Simulation summary

[r²SCAN+rVV10 with HSE06 band edges] Si (111) [Fd-3m] covered by BaMg2P2 (0001) [P-3m1]: valence band offset (film relative to the substrate) = -0.895 eV, conduction band offset (film relative to the substrate) = -0.254 eV
[r²SCAN+rVV10] Fm-3m YP(100) on P-3m1 TiS2(0001) (remark: this method failed a lab check: work of separation): work of separation per unit area = 0.681 J m-2